Computed values

Compound, Space group, Case, Method, Theoretical band gap [eV], experiment
Ca8Ge7SbO24, "P-1, no. 2", -, r2SCANh, 0.00, -
Tl2Ti4O9, "C2/m, no. 12", -, HSE06, 3.95, -
Ca7ZnMo8O32, "P1, no. 1", without spin polarization, r2SCANh, 4.42, -
rhombohedral gallium(III) fluoride, -, -, r2SCAN+U, 6.22, band gap = 9.8 eV